DFT results

r²SCAN with HSE06 band edges gives a C-on-Al antisite defect in Al₄SiC₄ (P6₃mc, no. 186) (lattice site 2a (0 0 0), growth environment most favourable for its incorporation) (remark: further charges may be stable) a formation energy with the Fermi level at midgap of 2.78 eV.
r²SCAN+rVV10 with HSE06 band edges predicts that Ni on Ca's site in SrCa2Te3 (Immm) (in the growth that favours it most) has a formation energy with the Fermi level at midgap of 1.69 eV.